Computed values

[AM05] CdBaOPo [No. 186]: hole mass (harmonic mean over directions) = 0.198 m_e
[r2SCAN meta-GGA] Cd₂Mg₂Cs₄AsP₃ [No. 42] (remark: doubtful): hole mass (harmonic mean over directions) = 0.634 m_e
[HSE06 hybrid DFT] GaAl₄As₃Bi₂ [No. 160] (remark: doubtful: the gap is so narrow that the bands may be inverted): hole mass (harmonic mean over directions) = 0.079 m_e
[r2SCAN+D3(BJ)] lithium platinate [No. 12] (remark: doubtful): hole mass (harmonic mean over directions) = 4.069 m_e
[DFT-LDA] ZnMg₂N₂ [No. 12] (remark: doubtful): hole mass (harmonic mean over directions) = 0.383 m_e
[HLE17] Ga₆PAs₅ [No. 21]: hole mass (harmonic mean over directions) = 0.119 m_e
[DFT-LDA] Pb₂Sn₂SeTe₃ [No. 160] (remark: doubtful: the gap is so narrow that the bands may be inverted): hole mass (harmonic mean over directions) = 0.066 m_e
[DFT (PBEsol)] titanium orthosilicate [No. 20] (remark: doubtful): hole mass (harmonic mean over directions) = 1.628 m_e
[MS0] CdMgSeTe [No. 160]: hole mass (harmonic mean over directions) = 0.291 m_e
[DFT (PBEsol)] Y₄Sr₂BaO₉ [No. 146] (remark: doubtful): hole mass (harmonic mean over directions) = 1.616 m_e
[r2SCAN meta-GGA] lutetium niobate [No. 125] (remark: doubtful): hole mass (harmonic mean over directions) = 1.906 m_e
[rVV10] HgMg₂I₆ [No. 12] (remark: doubtful): hole mass (harmonic mean over directions) = 1.697 m_e
[r2SCAN meta-GGA] InSc₃Cd₂O₈ [No. 166] (remark: doubtful): hole mass (harmonic mean over directions) = 1.669 m_e
[r2SCAN meta-GGA] Sr2TlTaO6 [C2/m] (remark: doubtful): hole mass (harmonic mean over directions) = 0.646 m_e
[vdW-DF] Na2MgSnBr6 [R3] (remark: doubtful): hole mass (harmonic mean over directions) = 5.532 m_e
[r2SCAN meta-GGA] Ga2AlPAs2 [Cm]: hole mass (harmonic mean over directions) = 0.210 m_e
[DFT (PBEsol)] Mo₂PbCaO₈ [No. 82]: hole mass (harmonic mean over directions) = 1.883 m_e, shear modulus (Hill average) = 30.72 GPa, Young's modulus (Hill average) = 81.32 GPa, highest zone-centre vibration of the computed cell = 874.3 cm⁻¹, energy of mixing from PbMoO4 and CaMoO4 in the I41/a structure = 9.775 meV/atom, Poisson's ratio (Hill average) = 0.324
[r2SCAN meta-GGA] AlPt₂Zr₂Sb [No. 122] (remark: doubtful): hole mass (harmonic mean over directions) = 1.084 m_e
[DFT (PBEsol)] Al₃Ga₂InP₆ [No. 115]: hole mass (harmonic mean over directions) = 0.278 m_e, shear modulus (Hill average) = 44.82 GPa, Young's modulus (Hill average) = 113.9 GPa, elastic constant C11 = 151.8 GPa, elastic constant C12 = 34.12 GPa
[DFT-LDA] TlKH₂Cl₄ [No. 97]: hole mass (harmonic mean over directions) = 0.541 m_e
[r2SCAN meta-GGA] Fr2LaInI6 [Fm-3m]: hole mass (harmonic mean over directions) = 0.430 m_e
[r2SCAN+D3(BJ)-ATM] KLaSe2 [P63/mmc]: hole mass (harmonic mean over directions) = 1.164 m_e
[r2SCAN+rVV10] CsAuTe [Cmcm]: hole mass (harmonic mean over directions) = 0.632 m_e
[r2SCAN meta-GGA] Zn4OTeS2 [P-42m] (remark: doubtful): hole mass (harmonic mean over directions) = 0.260 m_e
[LDA+U] ordered Mg₀.₄Zn₀.₆O [No. 160]: hole mass (harmonic mean over directions) = 0.852 m_e
[DFT (PBEsol)] HgSb2F8 [C2/m]: hole mass (harmonic mean over directions) = 1.815 m_e, highest zone-centre vibration of the computed cell = 519.7 cm⁻¹
[rVV10] Ge₂Bi₂STe₄ [No. 160]: hole mass (harmonic mean over directions) = 1.540 m_e, shear modulus (Hill average) = 9.83 GPa, Young's modulus (Hill average) = 26.80 GPa, elastic constant C11 = 55.50 GPa, elastic constant C12 = 32.68 GPa
[r2SCAN meta-GGA] HgAg₂SiSSe₃ [No. 8]: hole mass (harmonic mean over directions) = 0.767 m_e
[DFT (PBEsol)] CsSiH₂ [No. 5] (remark: doubtful): hole mass (harmonic mean over directions) = 3.541 m_e
[r2SCAN meta-GGA] ScHf2NbO8 [I-4]: hole mass (harmonic mean over directions) = 1.835 m_e
[r2SCAN meta-GGA] CdBeGe₂As₄ [No. 82]: hole mass (harmonic mean over directions) = 0.133 m_e
[DFT (PBEsol)] SnCaN₂ [No. 122]: hole mass (harmonic mean over directions) = 0.665 m_e